1. GaInPSb (space group P3m1, #156), neutral P_{In} center, -2.4% biaxial epitaxial strain on (0001) (ordered-phase indexing), 36-atom simulation cell: DFT-PBE theoretical E_gap (HOMO-LUMO) 0.000 eV, theoretical largest energy gap near the Fermi level 0.242 eV
2. Co2MgO4 (space group Fd-3m, #227), neutral V_{Co} center, 28-atom simulation cell: DFT-PBE theoretical E_gap (HOMO-LUMO) 0.127 eV
3. MoWSSe3 (space group P3m1, #156), neutral S_{W} center, 24-atom simulation cell: PBE+D3(BJ) theoretical E_gap (HOMO-LUMO) 0.000 eV, theoretical largest energy gap near the Fermi level 0.352 eV
4. AlGaN2 (space group P3m1, #156), Mn_{Al} center (site 2 of 3), 1/12 substitution: PBE0 theoretical E_gap (HOMO-LUMO) 1.979 eV, net spin magnetization integrated over the cell 4 μ_B, highest spin moment of any atom 3.680 μ_B
5. 2H-AgGaO2 (space group P63/mmc), N substituting for O, 25% N: HSE06+D3(BJ) (remark: doubtful: the step to a band edge, which was taken from another method's bands, may not hold here) theoretical E_gap (HOMO-LUMO) 0.000 eV
6. S (space group P3_121, #152), Bi_{S} center, 1/27 substitution: r²SCANh theoretical E_gap (HOMO-LUMO) 1.821 eV, net spin magnetization integrated over the cell 1 μ_B, highest spin moment of any atom 0.401 μ_B
7. FeSi-type CoSi, neutral C_{i} center, 32-atom simulation cell: DFT-PBE theoretical E_gap (HOMO-LUMO) 0.000 eV
8. GeSi13 (space group R3m, #160), neutral V_{Si} center (site 2 of 13), 42-atom simulation cell: DFT-PBE theoretical E_gap (HOMO-LUMO) 0.000 eV
9. K5Te3 (space group I4/m, #87), neutral V_{K} center (6-fold site), 32-atom simulation cell: DFT-PBE theoretical E_gap (HOMO-LUMO) 0.000 eV
10. GaIn2P3 (space group P3m1, #156), neutral V_{P} center (next to 1 Ga and 3 In), 24-atom simulation cell: B3LYP theoretical E_gap (HOMO-LUMO) 0.000 eV
11. VAsO5 (space group Pmn2_1, #31), Mo_{As} center, 1/4 substitution: HSE03 theoretical E_gap (HOMO-LUMO) 1.539 eV, net spin magnetization integrated over the cell 1 μ_B, highest spin moment of any atom 0.821 μ_B
12. GeS (space group R3m), under -3% of biaxial strain in the (0001) plane: DFT-HSE06 theoretical E_gap (HOMO-LUMO) 0.073 eV